Calculated properties

| Formula | Symmetry | Method | Total magnetic moment per atom [Bohr magnetons per atom] |
|---|---|---|---|
| Sr2PtAg | Amm2 | DFT (PBE) | 0.00 |
| Cr3Si-type Nb<sub>3</sub>Si | - | r2SCAN meta-GGA | 0.00 |